Computed values

Task: estimate the r²SCAN result for tetragonal Co2BaSe4 (I4/m).
Answer: density 5.53 g/cm³, energy above competing phases 118 meV/atom, cohesive energy 3.89 eV/atom and states at Fermi level 0.75 per eV per atom

Task: estimate the GGA-PBE result for tetragonal AuPd8 (I4/mmm).
Answer: magnetic moment 0.0 μB/atom